First-principles data

rhombohedral Al3In2Sc2N7 (R3m, rhombohedral) by HSE => computed bandgap energy 2.0 eV
Rb2AsCl5 (I4mm) by r2SCAN+D4 => volume 31 Å3/atom
trigonal Cu4Cd2S3Se3 (P3m1, trigonal) by r²SCAN => DOS within ~0.4 eV of E_F 0.711 states/eV per atom
monoclinic InCdSr (C2/m, monoclinic) by HISS => computed bandgap energy 0.0 eV
Cs2NaInH6 (Fm-3m) by HSE (remark: doubtful: it includes the strain energy of another functional's geometry) => E_form -0.1 eV/atom
tetragonal ZnPtMg2Sr (I4mm, tetragonal) by OFR2 => volume 22 Å3/atom
LiSc2NbO6 (R3), +3% biaxial strain in the (0001) plane by HSE => wavenumber of the lowest-lying optical phonon at the Brillouin zone centre (negative if imaginary) 149.8 cm⁻¹
cubic Mg5Sr (F-43m, cubic) by GGA-PBEsol (remark: without LO-TO splitting) => highest-frequency Γ mode without LO–TO splitting 306 cm⁻¹
chalcopyrite ZnSiP2 (I-42d), +0.8% uniaxial strain along [100] by HSE => volume 19 Å3/atom
cubic Hg3Te2Cl2 (I213, cubic) by GGA-PBEsol => computed bandgap energy 1.9 eV; vs lab value: band gap 3.0 eV
orthorhombic Zn2BrCl3 (Fmm2, orthorhombic) by rVV10 => bulk modulus B 21 GPa
rhombohedral OsRbF6 (R-3m, rhombohedral) by MS-B86bl => volume 20 Å3/atom